Calculated properties

Au2V in Cmcm, #63 (+2.4% (010) biaxial strain) was studied in vdW-DF2, where its density of states within about 0.4 eV of the Fermi energy equals 0.874 states/eV per atom and its maximum spin magnetic moment on a single atom equals 2.276 μB. PtS8Sn2Ta in P2/m, #10 (+1% (001) biaxial strain) was studied in r2SCAN+rVV10 (remark: doubtful: the average over energy may be far from the value at the Fermi level itself, and can even change the other way), where its density of states within about 0.4 eV of the Fermi energy equals 0.229 states/eV per atom. Within r2SCAN, MoNb2O6 in P-31m, #162 (ordering with P-31m symmetry, 67% of pairs unlike) is found to have a density of states within about 0.4 eV of the Fermi energy of 0.696 states/eV per atom. modified-fluorite O2Ru was studied in r2SCAN, where its density of states within about 0.4 eV of the Fermi energy equals 0.517 states/eV per atom, its polycrystalline shear modulus in the Voigt-Reuss-Hill approximation equals 164.1 GPa, its Young's modulus (Voigt–Reuss–Hill average) equals 418.6 GPa, its elastic modulus C11 equals 506.3 GPa, its elastic modulus C12 equals 213.0 GPa and its elastic modulus C44 equals 176.9 GPa. In experiments on O2Ru (Pa-3), the C44 is 144 GPa (cubic Pa-3, Brillouin scattering). Within AM05, CuKS3U in Cmcm, #63 is found to have a density of states within about 0.4 eV of the Fermi energy of 1.010 states/eV per atom, a spin polarization around the Fermi energy of 97.33 % and a maximum spin magnetic moment on a single atom of 1.971 μB. Within PBEsol, CoPtNi3Al5 in I4mm (-1.5% biaxial strain in the (001) plane) is found to have a density of states within about 0.4 eV of the Fermi energy of 0.488 states/eV per atom, a strain energy of 2.376 meV atom⁻¹ and a mean in-plane stress σ∥ (positive = tensile) of -2.120 GPa. As3B2Ga in P63mc, #186 was studied in PBEsol, where its density of states within about 0.4 eV of the Fermi energy equals 0.109 states/eV per atom. CrWZr10 in P-1, #2 was studied in SOGGA, where its density of states within about 0.4 eV of the Fermi energy equals 1.402 states/eV per atom. Au3CuIr4Ni2Pt6 in P1, #1 (at p = 3 GPa) was studied in optB88-vdW, where its density of states within about 0.4 eV of the Fermi energy equals 1.159 states/eV per atom. BiPd8Sn2 in C2/m, #12 (uniaxial strain ε = -0.8% along [100]) was studied in PBEsol, where its density of states within about 0.4 eV of the Fermi energy equals 0.473 states/eV per atom, its strain energy equals 0.318 meV atom⁻¹ and its σ (uniaxial, tension positive) equals -0.689 GPa. Within r2SCAN+D3(BJ), HfZr2TaSe8 in P2/m (+2.4% uniaxial strain along [100]) is found to have a density of states within about 0.4 eV of the Fermi energy of 0.312 states/eV per atom, a strain energy of 5.045 meV atom⁻¹ and a σ (uniaxial, tension positive) of 2.757 GPa. Within BEEF-vdW, WHfS2Te2 in P-3m1 is found to have a density of states within about 0.4 eV of the Fermi energy of 0.472 states/eV per atom. ClCuLaO7V2 in P4/mmm, #123 was studied in r2SCAN (remark: doubtful: the average over energy may be far from the value at the Fermi level itself, and can even change the other way), where its density of states within about 0.4 eV of the Fermi energy equals 0.222 states/eV per atom. Within TM, Sr2ScFe3O9 in P-3m1 (on the lattice of Sr2LaFe3O9) is found to have a density of states within about 0.4 eV of the Fermi energy of 0.360 states/eV per atom, a spin polarization around the Fermi energy of -48.35 % and a maximum spin magnetic moment on a single atom of 3.045 μB. Mg6Zr3Sc5 in Amm2 (Amm2 order with 62% unlike pairs) was studied in MVS, where its density of states within about 0.4 eV of the Fermi energy equals 0.765 states/eV per atom. CrPPt5 in P4/mmm, #123 (in the ferromagnetic phase) was studied in r2SCAN-L, where its density of states within about 0.4 eV of the Fermi energy equals 0.693 states/eV per atom, its spin polarization around the Fermi energy equals 67.29 % and its maximum spin magnetic moment on a single atom equals 3.205 μB.